Zr2BN in Cmcm, (001) surface, 6.4 Å film by BEEF-vdW (remark: doubtful: it includes the strain energy of another functional's geometry) => surface energy per unit area 2.54 J m⁻²
YScSb2 in Pmmn, (100) surface, 8.4 Å film by r2SCAN => surface energy per unit area 1.11 J m⁻²